Computed values

Calculations on an erbium self-interstitial in KErO₂ in R3̄m, no. 166 (optimal growth conditions for forming the defect) with r2SCAN with HSE06 band edges (remark: further charges may be stable) yield a formation energy with Fermi level in mid gap of 3.97 eV.

Calculations on a zinc monovacancy in BaZnSnS₄ in Fdd2, no. 43 (on the 16b lattice site at 0.07, 0.13, 0.21) with r2SCAN+rVV10 with HSE06 band edges (remark: further charges may be stable) yield an emission width at 300 K (electron capture at charge -1) of 0.43 eV.

With r²SCAN, we obtain for Sr2MnReO6 in P21/c a states at Fermi level with spin-orbit coupling of 0.22 per eV per atom.

With HSE, we obtain for a defect pair of a zinc monovacancy and aluminum on the gallium site in IGZO (InGaZnO₄) in P2/m, no. 10 (long-range-ordered alloy) (remark: the host may rearrange around Al_Ga–v_Zn(+1); a lower state of Al_Ga–v_Zn(+1) may be missing; Al_Ga–v_Zn can rearrange into a lower defect) a transition level above valence band (+1/-2) of 1.19 eV and a transition level below conduction band (+1/-2) of 1.79 eV.

With HSE, we obtain for F on O's site in alpha-SnO in P4/nmm (remark: shallow levels aren't counted) an only stable charge of 1 e.

With r²SCAN, we obtain for BaCr₁₀S₁₆(010) surface in P1̄, no. 2 (top layer 2 S, then BaCr₂, from the bulk band edges) an electron affinity of 4.84 eV.

Calculations on Cu₃AsS₄(100) surface in Pmn2₁, no. 31 (top layer CuAsS₂, then Cu₂S₂) with r²SCAN yield a work function of 5.61 eV.

Calculations on a molybdenum-on-tellurium antisite in In₂MoO₄(TeO₃)₂ in P2₁/c, no. 14 (Wyckoff 4e, x = 0.39, y = 0.23, z = 0.76) with r2SCAN+rVV10 with HSE06 band edges yield a transition level above valence band (+2/+1) of 2.18 eV, a transition level below conduction band (+2/+1) of 1.74 eV, a transition level above valence band (+1/0) of 2.70 eV, a transition level below conduction band (+1/0) of 1.22 eV, a transition level above valence band (0/-1) of 2.96 eV and a transition level below conduction band (0/-1) of 0.96 eV.

Calculations on a defect pair of zirconium on the indium site and tungsten on the indium site in bixbyite indium oxide in Ia3̄, no. 206 with HSE yield a binding energy (positive if they attract) (Fermi level at the host's own trapped hole's level) of -0.90 eV, a binding energy (positive if they attract) (Fermi level at mid-gap) of -0.90 eV, a binding energy (positive if they attract) (Fermi level at the conduction band's bottom) of -0.40 eV and a binding energy (positive if they attract) (between neutral defects) of -0.40 eV.

With r2SCAN+rVV10 with HSE06 band edges, we obtain for a magnesium-on-silver antisite in AgMg₂AlTe₄ in I4̄2m, no. 121 (optimal growth conditions for forming the defect) (remark: further charges may be stable) a formation energy with Fermi level in mid gap of 0.46 eV.

With r2SCAN+rVV10, we obtain for a dilute Sc dopant in Hf₃Te₂ in I4/mmm, no. 139 (remark: it replaces Hf; with a chemical potential of -0.29 eV for the replaced atom) a heat of solution from its element of -0.66 eV.

Calculations on CaPtIn₂(001) surface in Cmcm, no. 63 (top layer In, then CaPt) with r²SCAN yield a surface energy of 1.09 J/m2.